{"compound": "wurtzite AlN", "space_group": "P63mc", "system": "vacancy of N, charge +2, spin 1/2, about C3v symmetry, nucleus: Al with 3 N at 1.82 Å, 3.66 Å from the atom with the most spin", "method": "HSE06", "remark": "the isotropic part lacks core polarization", "principal ²⁷Al hyperfine coupling of smallest magnitude [MHz]": -2.97, "aluminum-27 A-tensor principal value ranked second by magnitude [MHz]": -10.8, "largest-magnitude principal value of the ²⁷Al hyperfine tensor [MHz]": -10.8}
{"compound": "corundum (Al2O3)", "system": "complex of a nitrogen substitutional on oxygen and a carbon substitutional on oxygen, charge +2, spin 1/2, about C1 symmetry, nucleus: Al with 5 O at 1.84 to 1.99 Å and 1 C at 2.15 Å, 2.15 Å from the atom with the most spin", "method": "HSE06", "remark": "the isotropic part lacks core polarization", "principal ²⁷Al hyperfine coupling of smallest magnitude [MHz]": 25.4, "aluminum-27 A-tensor principal value ranked second by magnitude [MHz]": 25.5, "largest-magnitude principal value of the ²⁷Al hyperfine tensor [MHz]": 45.1}